First-principles data

1. LiPo4Te3 (space group Pm-3m): r²SCAN energy width ΔE of the transparent range above the lowest plasmon resonance 0.22 eV, width of the hyperbolic energy window 0.00 eV, chroma C* 1, L* colour parameter 98, color coordinate a* 0.00, b* 1
2. In5SnO8 (space group F-43m): r2SCAN+rVV10 energy width ΔE of the transparent range above the lowest plasmon resonance 0.38 eV, width of the hyperbolic energy window 0.00 eV, chroma C* 24, L* colour parameter 59, color coordinate a* -20, b* 12
3. Ir₂RbB₂ (space group I4/mmm): r²SCAN energy width ΔE of the transparent range above the lowest plasmon resonance 0.01 eV, width of the hyperbolic energy window 0.70 eV, chroma C* 11, L* colour parameter 61, color coordinate a* -4, b* 10
4. MgCuSn (space group F-43m): r²SCAN energy width ΔE of the transparent range above the lowest plasmon resonance 0.02 eV, width of the hyperbolic energy window 0.00 eV, chroma C* 38, L* colour parameter 55, color coordinate a* 22, b* -31
5. SrAg6Al4Ge2O12 (space group C2/m): r²SCAN energy width ΔE of the transparent range above the lowest plasmon resonance 1.56 eV, width of the hyperbolic energy window 1.83 eV, chroma C* 55, L* colour parameter 56, color coordinate a* 44, b* 33
6. perovskite VSrO₃: r²SCAN energy width ΔE of the transparent range above the lowest plasmon resonance 1.36 eV, width of the hyperbolic energy window 0.00 eV, chroma C* 17, L* colour parameter 45, color coordinate a* 0.00, b* -17
7. Cu₅Li₂S₅ (space group R3̄m): r²SCAN energy width ΔE of the transparent range above the lowest plasmon resonance 0.28 eV, width of the hyperbolic energy window 0.54 eV, chroma C* 9, L* colour parameter 48, color coordinate a* -7, b* -5
8. Y2MnTe7 (space group Cmcm): r2SCAN+rVV10 energy width ΔE of the transparent range above the lowest plasmon resonance 0.00 eV, width of the hyperbolic energy window 1.77 eV, chroma C* 26, L* colour parameter 63, color coordinate a* 26, b* 0.0
9. Ta₇Ca₆N₁₄ (space group P1̄): r²SCAN energy width ΔE of the transparent range above the lowest plasmon resonance 0.00 eV, width of the hyperbolic energy window 0.24 eV, chroma C* 19, L* colour parameter 50, color coordinate a* -5, b* -18
10. SnBaS (space group P4/nmm): r2SCAN+rVV10 energy width ΔE of the transparent range above the lowest plasmon resonance 0.00 eV, width of the hyperbolic energy window 0.33 eV, chroma C* 12, L* colour parameter 78, color coordinate a* -1, b* 12
11. K₂C₆F (space group P3̄m1): r²SCAN energy width ΔE of the transparent range above the lowest plasmon resonance 0.92 eV, width of the hyperbolic energy window 1.42 eV, chroma C* 48, L* colour parameter 80, color coordinate a* -15, b* 46
12. BiCa₅O₅ (space group P4/mmm): r²SCAN energy width ΔE of the transparent range above the lowest plasmon resonance 2.08 eV, width of the hyperbolic energy window 2.34 eV, chroma C* 42, L* colour parameter 84, color coordinate a* -12, b* 40